DFT results

Compound & Symmetry & Case & Functional & Remark & Electron effective mass [electron masses] \\
\hline
ordered Mg$_{0.75}$Hg$_{0.25}$S & P3m1 & same cell size and shape as Cd$_{3}$HgS$_{4}$ & DFT-PBEsol & - & 0.18 \\
In2GeSiO7 & Cm & +2.4% biaxial strain in the (010) plane, other dimensions held & DFT-PBE & - & 0.27 \\
parascandolaite (KMgF$_{3}$) & - & - & r2SCAN+D4 & - & 0.52 \\
HgSiO3 & C2/m & - & PBE+D3(BJ) & - & 0.30 \\
MgSn$_{2}$TeO$_{6}$ & Fm$\bar{3}$m & - & DFT (LDA) & - & 0.48 \\
TiS$_{2}$ & - & 2D sheet, same cell size and shape as SnS$_{2}$ & WC+SOC & - & 0.24 \\
K$_{6}$InAuS$_{4}$ & R$\bar{3}$ & - & DFT-PBE & - & 1.58 \\
MnZrO3 & R-3 & - & DFT-PBE & doubtful & 2.40 \\
PbTiI$_{6}$ & R3 & - & PBE+D3(BJ) & doubtful & 2.72 \\
Na$_{2}$Zr$_{3}$Cl$_{8}$ & R3m & - & DFT-PBEsol & - & 2.75 \\
HgP$_{2}$ & P2$_{1}$/c & - & PBE+D3 & doubtful: the gap is so narrow that the bands may be inverted & 0.20 \\
Sc$_{2}$Ge$_{2}$Te$_{5}$ & P$\bar{3}$m1 & +1% biaxial strain in (11$\bar{2}$0), no Poisson relaxation & DFT (LDA) & doubtful & 0.45 \\